As1 La1 Ta1 in P4/nmm by GGA-PBEsol (remark: doubtful) -> near-Fermi-level density of states (DOS, window half-width ≈ 0.2 eV) 0.825 states/eV per atom
Ru1 Y2 Zn1 in P4/mmm by GGA-PBEsol -> near-Fermi-level density of states (DOS, window half-width ≈ 0.2 eV) 0.675 states/eV per atom, polycrystalline shear modulus in the Voigt-Reuss-Hill approximation 38.14 GPa, E_Hill 99.68 GPa, C11 152.9 GPa, C12 63.90 GPa, C13 60.54 GPa
Al2 Au2 Mg1 Ni1 Zr3 in Amm2 by LDA -> near-Fermi-level density of states (DOS, window half-width ≈ 0.2 eV) 0.647 states/eV per atom
Cu1 Mg1 Ti1 Zn1 in F-43m by OFR2 -> near-Fermi-level density of states (DOS, window half-width ≈ 0.2 eV) 0.521 states/eV per atom, mean Fermi speed 4.203 10⁵ m/s
YTiSi in P4/nmm by OFR2 -> near-Fermi-level density of states (DOS, window half-width ≈ 0.2 eV) 0.996 states/eV per atom
CrRh in Pmma, at 6 GPa by r²SCAN -> near-Fermi-level density of states (DOS, window half-width ≈ 0.2 eV) 0.976 states/eV per atom, mean Fermi speed 3.669 10⁵ m/s
Al1 Cu2 Y1 in R-3m by HSE -> near-Fermi-level density of states (DOS, window half-width ≈ 0.2 eV) 0.298 states/eV per atom, mean Fermi speed 7.795 10⁵ m/s
Fe1 In1 Rh2 in P4/mmm by GGA-PBEsol -> near-Fermi-level density of states (DOS, window half-width ≈ 0.2 eV) 0.840 states/eV per atom, mean Fermi speed 2.269 10⁵ m/s, spin polarisation near the Fermi level -70.34 %, polycrystalline shear modulus in the Voigt-Reuss-Hill approximation 43.53 GPa, E_Hill 121.6 GPa, C11 214.9 GPa
N1 Ti1 W1 in C2/m, constrained to the WMoN lattice by r²SCAN+SOC -> near-Fermi-level density of states (DOS, window half-width ≈ 0.2 eV) 0.617 states/eV per atom
Zr2TiAu in P4/mmm by HSE -> near-Fermi-level density of states (DOS, window half-width ≈ 0.2 eV) 0.629 states/eV per atom, mean Fermi speed 2.995 10⁵ m/s, polycrystalline shear modulus in the Voigt-Reuss-Hill approximation 55.84 GPa, E_Hill 145.3 GPa, C11 189.8 GPa, C12 66.68 GPa
Ag1 Co3 Nb1 Ni1 in R3m by r²SCAN+SOC -> near-Fermi-level density of states (DOS, window half-width ≈ 0.2 eV) 0.807 states/eV per atom, largest local spin magnetic moment μ_spin 1.605 Bohr magnetons, magnitude of the largest atomic orbital magnetic moment 0.065 Bohr magnetons
C1 O1 Zr2 in R-3m, +0.5% [0001] uniaxial strain by AM05 -> near-Fermi-level density of states (DOS, window half-width ≈ 0.2 eV) 0.294 states/eV per atom, mean Fermi speed 6.761 10⁵ m/s, strain energy E_s 0.152 meV/atom, axial stress under uniaxial loading (tensile positive) 1.201 GPa
B2 RuAl in Pm-3m, -4.5% uniaxial strain along [111], other dimensions held by r²SCAN-L -> near-Fermi-level density of states (DOS, window half-width ≈ 0.2 eV) 0.746 states/eV per atom, mean Fermi speed 5.738 10⁵ m/s, polarization-averaged intraband plasma energy 7.982 eV, in-plane Drude plasma frequency 7.936 eV, Drude ħω_p (c-axis component) 8.074 eV, direction-averaged resistivity scaling figure of merit (ρ_0λ) 5.517 10⁻¹⁶ Ω m²
Ag1 In1 Sn1 in Ima2 by LDA -> near-Fermi-level density of states (DOS, window half-width ≈ 0.2 eV) 0.387 states/eV per atom
Ge4C in R3m, +3% biaxial strain in the (0001) plane, other dimensions held by AM05 -> near-Fermi-level density of states (DOS, window half-width ≈ 0.2 eV) 0.112 states/eV per atom
MgCu3S2Te2 in R3m by GGA-PBEsol -> near-Fermi-level density of states (DOS, window half-width ≈ 0.2 eV) 0.531 states/eV per atom
Mo1 N3 Ta2 in R32 by WC -> near-Fermi-level density of states (DOS, window half-width ≈ 0.2 eV) 0.393 states/eV per atom
Fe2 La1 Si2 in I4/mmm by AM05+SOC -> near-Fermi-level density of states (DOS, window half-width ≈ 0.2 eV) 0.662 states/eV per atom
Al4 As2 Bi1 N1 in I-4 by GGA-PBEsol -> near-Fermi-level density of states (DOS, window half-width ≈ 0.2 eV) 0.131 states/eV per atom
Ti2Zn3Ga in Pmm2, on the lattice of Zr2Zn3Ga by BLYP -> near-Fermi-level density of states (DOS, window half-width ≈ 0.2 eV) 0.818 states/eV per atom
Ni3In2Bi in P-6m2 by BEEF-vdW (remark: doubtful) -> near-Fermi-level density of states (DOS, window half-width ≈ 0.2 eV) 0.474 states/eV per atom
Mo1 W2 in Cmcm by optB86b-vdW -> near-Fermi-level density of states (DOS, window half-width ≈ 0.2 eV) 0.513 states/eV per atom
Cu1 Hf1 Pd1 in I4mm by WC -> near-Fermi-level density of states (DOS, window half-width ≈ 0.2 eV) 0.402 states/eV per atom, mean Fermi speed 4.923 10⁵ m/s
Nb5 Ni1 in Cmmm by GGA-PBEsol -> near-Fermi-level density of states (DOS, window half-width ≈ 0.2 eV) 0.981 states/eV per atom, polycrystalline shear modulus in the Voigt-Reuss-Hill approximation 57.92 GPa, E_Hill 157.7 GPa, Poisson's ratio from the Hill-averaged bulk and shear moduli 0.361, longitudinal sound speed in the polycrystalline material 5.482 km s⁻¹, aggregate shear-wave velocity V_S 2.557 km s⁻¹
Ag2 Mg1 Sc1 in Fm-3m, constrained to the MgScCu2 lattice by r²SCAN -> near-Fermi-level density of states (DOS, window half-width ≈ 0.2 eV) 0.513 states/eV per atom, mean Fermi speed 6.203 10⁵ m/s, polarization-averaged intraband plasma energy 5.879 eV, direction-averaged resistivity scaling figure of merit (ρ_0λ) 9.677 10⁻¹⁶ Ω m²
Y3GaSe2 in Immm, +2% biaxial strain in the (001) plane, other dimensions held by r²SCAN -> near-Fermi-level density of states (DOS, window half-width ≈ 0.2 eV) 0.222 states/eV per atom, strain energy E_s 10.00 meV/atom, average of the two in-plane principal stresses (tension taken as positive) 3.080 GPa
Ta3VW2C3 in P3m1 by GGA-PBEsol -> near-Fermi-level density of states (DOS, window half-width ≈ 0.2 eV) 0.409 states/eV per atom, polycrystalline shear modulus in the Voigt-Reuss-Hill approximation 154.5 GPa, E_Hill 391.8 GPa, C11 509.6 GPa, C12 154.6 GPa, C13 171.9 GPa
Ga1 Sc2 in I4/mmm by optPBE-vdW -> near-Fermi-level density of states (DOS, window half-width ≈ 0.2 eV) 1.062 states/eV per atom, mean Fermi speed 2.341 10⁵ m/s
Co2 Mg1 Ta1 in P4/mmm, under biaxial strain of +1.6% in the (001) plane, other dimensions fixed by r²SCAN+rVV10 -> near-Fermi-level density of states (DOS, window half-width ≈ 0.2 eV) 0.497 states/eV per atom, mean Fermi speed 3.814 10⁵ m/s, spin polarisation near the Fermi level 28.45 %, largest local spin magnetic moment μ_spin 1.052 Bohr magnetons, strain energy E_s 8.086 meV/atom, average of the two in-plane principal stresses (tension taken as positive) 5.450 GPa
Ag2 In1 Ti1 in Fm-3m by LDA+SOC -> near-Fermi-level density of states (DOS, window half-width ≈ 0.2 eV) 0.615 states/eV per atom, mean Fermi speed 3.643 10⁵ m/s
Au2 Ca1 in Imma, constrained to the CaZn2 lattice by optB88-vdW -> near-Fermi-level density of states (DOS, window half-width ≈ 0.2 eV) 0.347 states/eV per atom
Al4 Mo2 Y1 in I4/mmm by HSE -> near-Fermi-level density of states (DOS, window half-width ≈ 0.2 eV) 0.345 states/eV per atom